Calculated properties

At the HSE level, the (110) surface of Cs2InCrI6 (space group Fm-3m) (16.6 Å film) (remark: not the ground state) shows a calculated band-gap energy of 1.26 eV.